Computed values

Within r²SCAN+rVV10//rev-vdW-DF2, the splitting of surface-bound N$_{2}$H$_{4}$ into 2 surface-bound NH$_{2}$ fragments on molybdenum(110) with a pre-existing iodine coverage of 6.2 atoms per nm² (1.12 nm² cell) (remark: the same calculation in rev-vdW-DF2 missed its lab check on clean surfaces' barriers; any barrier to entering the layer is left out; only an estimate, as no saddle converged) is found to have an energy of the transition state relative to the gas-phase reactant of -0.38 eV. Within RPBE//rev-vdW-DF2, Ir(acac)3(ads) → Ir(CH3C(O)CC(CH3)O)(acac)2(ads) + H(ads) on Al-precovered Ir(211) (4.4 Al/nm²) (1.82 nm² cell, acac: acetylacetonate) is found to have an energy of the transition state relative to the gas-phase reactant of 1.00 eV.